Computed values

The (111) surface of L12 trinickel aluminide (4.1 Å slab) was studied in optB88-vdW, where its magnetic moment equals 0.23 μB/atom. Within GGA-PBEsol, a 2D form of molybdic anhydride-II in P2₁/m (2L) is found to have a calculated VBM–CBM gap of 1.62 eV. Experimentally, bulk MoO3 (Pnma) has an optical gap of 3.05 eV (direct edge, optical spectra). Within HSE06+D3(BJ), the Sb(Te) defect in ordered Cd₀.₅Zn₀.₅S₀.₇₅Te₀.₂₅ in P3m1 (substituted fraction x = 1/4) (remark: doubtful) is found to have a total spin moment ms of the cell of 0.005 μB and a maximum local spin moment of 0.002 μB. Within GGA-PBEsol, the (010) surface of AlGa₂P₂As in Cm (7.8 Å slab) is found to have a nearest-neighbor distance averaged over all atoms of 2.350 Å, a distance between the top and bottom atomic planes of the slab of 6.480 Å and a shortest interatomic distance d_min of 2.322 Å. Within GGA-PBE, the (001) surface of AlNb₄Te₈ in F4̄3m (16.9 Å slab) is found to have an E_vac − EF of 4.78 eV. The neutral Mo(W) defect in Mo₂WSi₆ in C222 (36 atoms per supercell, pure elements as reference) was studied in GGA-PBE (remark: doubtful: it includes the strain energy of another functional's geometry), where its defect formation energy equals -0.59 eV. Within GGA-PBEsol, a neutral Hf vacancy in HfZrN2 in P-6m2 (36-atom cell) is found to have an electronic DOS in a window of about ±0.4 eV centered on the Fermi energy of 0.263 states/eV per atom. Within DFT-LDA, a sheet of Ga4Se3S in Cm (1 layer) (remark: doubtful) is found to have a VBM depth below vacuum of 5.92 eV. Within SCAN, the (101̄0) surface of hexagonal lithium zinc antimonide (3.9 Å slab) (remark: doubtful: it includes the strain energy of another functional's geometry) is found to have a γ_surf of 0.77 J/m². Within WC, SnGe₂ in P3m1 is found to have a calculated VBM–CBM gap of 0.00 eV. Within DFT-LDA, the (112̄0) surface of ZnPd in R3̄m (7.1 Å slab) is found to have a nearest-neighbor distance averaged over all atoms of 2.519 Å, a distance between the top and bottom atomic planes of the slab of 5.560 Å and a shortest interatomic distance d_min of 2.491 Å. Within r²SCAN, the neutral Ge(P) defect in chalcopyrite zinc germanium diphosphide (supercell size: 40 atoms) is found to have an average displacement of first-nearest-neighbor atoms away from the defect site of 0.064 Å and a largest displacement magnitude among host-lattice atoms of 0.120 Å.